First-principles data

r2SCAN run on SrMoW5S8 (P1) finished: DOS within ~0.4 eV of EF = 0.391 states/eV per atom
PBEsol run on FeRhPd2 (P4/mmm, No. 123), same cell size and shape as FeRhNi2 finished: DOS within ~0.2 eV of EF = 1.019 states/eV per atom, average Fermi velocity = 3.294 10⁵ m/s, spin polarization ratio near the Fermi energy = -11.29 %, Hill shear modulus = 169.1 GPa, Young's modulus (Voigt–Reuss–Hill average) = 453.3 GPa, C11 = 600.0 GPa
optB86b-vdW run on K2CAs2 (C2/m) finished: formation energy per atom = 0.00 eV per atom
SCAN run on γ-MoC (P-6m2), +1.5% biaxial strain in the (0001) plane finished: mean atomic volume = 10.5 Å³/atom
r2SCAN run on ordered Rb0.5K2.5P (P3m1, No. 156) finished: effective mass of electrons = 0.18 m_e
r2SCAN run on InGaS2Se (Cm, No. 8) finished: cell parameter a = 13.08 Å, unit-cell edge length b = 3.824 Å, lattice parameter c = 5.555 Å, ρ_calc = 4.323 g/cm³, average nearest-neighbor distance = 2.364 Å, β (conventional cell) = 115.1 degrees
PET-OMat-S (machine-learned potential) run on TlSnBi (R3m, No. 160) finished: bulk modulus B = 17 GPa
HSE06 run on CoAu3Al4 (P-3m1) finished: calculated bandgap energy = 0.00 eV
r2SCAN run on URuSb2 (P4/nmm, No. 129) finished: DOS within ~0.2 eV of EF = 0.659 states/eV per atom, spin polarization ratio near the Fermi energy = 34.79 %, largest atomic spin magnetic moment = 2.301 μ_B
r2SCAN+rVV10 run on GeSb (R3m, No. 160), same cell size and shape as SiSb finished: bulk modulus B = 33 GPa
r2SCAN run on AgBi2S3F (P21/m, No. 11) finished: formation energy per atom = -0.74 eV per atom
r2SCAN run on Sr2CaLaNi8 (R3m, No. 160), pressurized to 12 GPa finished: mean atomic volume = 14.5 Å³/atom
PBEsol run on zincblende VS finished: formation energy per atom = -0.60 eV per atom [observed: VS (phase not stated): formation enthalpy -188 kJ/mol, or -0.974 eV/atom (298 K)]
PBEsol run on Cs3O4F (I4/mmm, No. 139), pressurized to 8 GPa finished: DOS within ~0.2 eV of EF = 0.923 states/eV per atom
PBEsol run on BaSrPb (P4/nmm, No. 129), same cell size and shape as BaCaPb finished: bulk modulus B = 31 GPa
PBEsol run on ordered Pb2Se2.5S0.5 (C2/m, No. 12) finished: formation energy per atom = -0.28 eV per atom